Calculated properties

formula  system  functional  remark  barrier to reach the tetragonal phase [meV per formula unit]
Y-doped polar orthorhombic Hf0.5Zr0.5O2 (Pca2₁) with Y on 12.5% of cation sites and charge-compensating vacancies on 3.12% of O sites  (111) film with ε_xx = ε_yy = 0% in the film plane, one Hf14Zr14Y4O62 SQS supercell, all polar units switched together via the tetragonal phase  HSE06 on r2SCAN+rVV10 geometries  not checked against measurements; the reversed state isn't stable  19.3
polar orthorhombic (Pca21) ZrO2 with Ba on 6.25% of the cation sites and compensating vacancies on 3.12% of the O sites  (111) film at 0% biaxial strain, one quasi-random Zr30Ba2O62 cell, uniform polarization reversal through the tetragonal structure  HSE06 on r2SCAN+rVV10 geometries  not checked against measurements; the tetragonal structure is distorted; the reversed state isn't stable  26.5